DFT results

Formula & Space group & System & Method & Remark & Median ħω of optical transitions [eV] \\
\hline
MoS2 & P-6m2 & - & rev-vdW-DF2 & - & 3.927 \\
cubic antiperovskite Ca$_{3}$GeO & - & under biaxial strain of +2% in the (001) plane & HSE12s & doubtful & 2.746 \\
tetragonal MoW$_{3}$O$_{12}$ & No. 107 & uniaxial strain ∥ [100]: +1.2% & TASK & - & 5.332 \\
tetragonal MgCa$_{2}$Si$_{2}$Se$_{7}$ & No. 113 & - & SCAN & - & 6.106 \\
monoclinic Ta$_{3}$SBr$_{7}$ & No. 8 & uniaxial strain ∥ [010]: +3% & OFR2 & - & 4.746 \\
rhombohedral barium orthovanadate & No. 166 & - & r2SCAN & - & 7.985 \\
B2 strontium telluride & - & under 1 GPa & PBEsol & - & 4.170 \\
orthorhombic tin monoxide & No. 29 & uniaxial strain ∥ [100]: +3% & HSE06+BSE & - & 3.896 \\